Calculated properties

We ran HSE06+D3(BJ) on cubic ZrSiO4 [No. 216] and found that its theoretical smallest direct gap is 6.393 eV.
We ran HSE on monoclinic Hg2ZnTe3 [No. 5] (uniaxial [100] strain of +1%) and found that its theoretical smallest direct gap is 1.420 eV.
We ran HSE on rhombohedral PbSb2Te4 [No. 166] and found that its theoretical smallest direct gap is 0.434 eV.
When tetragonal In3GaTe4 [No. 97] (under biaxial strain of +2.25% in the (001) plane) is calculated with vdW-DF, the theoretical smallest direct gap is 0.738 eV.
When tetragonal Cd3SeTe2 [No. 119] (uniaxial strain ∥ [100]: -3.6%, transverse dimensions constant) is calculated with GGA-PBE, the theoretical smallest direct gap is 0.379 eV.
When GaAlAs2 [P3m1] (-1.5% biaxial strain in the (0001) plane) is calculated with HSE06@PBE, the theoretical smallest direct gap is 1.691 eV.
When an ultrathin sheet of Sb2S3 (uniaxial ΔL/L0 = -2% along the in-plane direction orthogonal to a shortest lattice vector) is calculated with r²SCAN, the theoretical smallest direct gap is 1.489 eV.
When Y2ScAlO6 [P4/mmm] is calculated with GGA-PBE, the theoretical smallest direct gap is 2.445 eV.